Calculations on the (100) surface of WRhNi6 in I4/mmm (3.6 Å film) with GGA-PBEsol yield an average nearest-neighbor distance of 2.353 Å, a slab thickness between the outermost nuclei of 2.446 Å and a minimum interatomic distance of 2.320 Å. Calculations on the BaRuIrGe2(100) surface in I-4m2 (film thickness 12.8 Å) with r²SCAN yield an average nearest-neighbor distance of 2.588 Å, a slab thickness between the outermost nuclei of 11.22 Å and a minimum interatomic distance of 2.327 Å. With GGA-PBEsol, we obtain for a (110)-oriented slab of Fe5CoNi4 (t_film ≈ 8 Å, surface ∥ parent {310}_tet, Mn replacing the outermost Fe) an average nearest-neighbor distance of 2.422 Å, a height difference Δz between the highest and lowest atoms of 7.245 Å and a nearest-neighbour distance from a substitution site to the rest of the slab of 2.468 Å. With r²SCAN, we obtain for a 2D sheet of ordered SnSe1.5S0.5 an average nearest-neighbor distance of 2.662 Å, a height difference Δz between the highest and lowest atoms of 3.181 Å, a unit-cell edge length a of 7.587 Å, an average distance between S and its 3 nearest neighbours of 2.606 Å and an average distance between Se and its 3 nearest neighbours of 2.707 Å. Calculations on the (001) surface of Rh4InSn6 in I-42m (4.8 Å film) with r²SCAN yield an average nearest-neighbor distance of 2.638 Å, a slab thickness between the outermost nuclei of 4.032 Å and a minimum interatomic distance of 2.573 Å. With r²SCAN, we obtain for the Sr2Ir2Sn(010) surface in C2/c (film thickness 9.1 Å) an average nearest-neighbor distance of 2.724 Å, a slab thickness between the outermost nuclei of 7.740 Å and a minimum interatomic distance of 2.459 Å. Calculations on the TiCo3(0001) surface in P63/mmc (film thickness 6.2 Å) with GGA-PBEsol yield an average nearest-neighbor distance of 2.474 Å, a slab thickness between the outermost nuclei of 4.035 Å and a minimum interatomic distance of 2.470 Å. Calculations on the TiMoAlC(11-20) surface in P63mc (film thickness 7.5 Å) with r²SCAN yield an average nearest-neighbor distance of 2.210 Å, a slab thickness between the outermost nuclei of 6.065 Å and a minimum interatomic distance of 2.002 Å.